{"formula": "AcMg2N4Ta", "sg": "Pmn2_1, No. 31", "xc": "r2SCAN shifted to the HSE06 gap", "n(0)": 2.31, "clamped-ion dielectric permittivity ε(∞)": 5.35, "refractive index at a wavelength of 589 nm": 2.40, "zero-frequency electronic birefringence Δn(0)": 0.049, "birefringence value (Δn) at λ = 589 nm": 0.054, "Vd": 21}
{"formula": "C6H4N6O8Pb3", "sg": "C2/c", "xc": "r2SCAN+rVV10 shifted to the HSE06 gap", "n(0)": 1.97, "clamped-ion dielectric permittivity ε(∞)": 3.89, "refractive index at a wavelength of 589 nm": 2.02, "zero-frequency electronic birefringence Δn(0)": 0.261, "birefringence value (Δn) at λ = 589 nm": 0.284, "Vd": 28}
{"formula": "RbTiSe3", "sg": "P-1", "xc": "r2SCAN+rVV10 shifted to the HSE06 gap", "n(0)": 2.69, "clamped-ion dielectric permittivity ε(∞)": 7.21, "refractive index at a wavelength of 589 nm": 3.51, "zero-frequency electronic birefringence Δn(0)": 0.702, "birefringence value (Δn) at λ = 589 nm": 1.985, "direct absorption onset at α = 1 μm⁻¹ [eV]": 1.76}
{"formula": "Fr2Pd3Te4", "sg": "Fmmm", "xc": "r2SCAN+rVV10 shifted to the HSE06 gap", "n(0)": 2.97, "clamped-ion dielectric permittivity ε(∞)": 8.85, "refractive index at a wavelength of 589 nm": 4.33, "zero-frequency electronic birefringence Δn(0)": 0.114, "birefringence value (Δn) at λ = 589 nm": 0.407, "direct absorption onset at α = 1 μm⁻¹ [eV]": 1.56}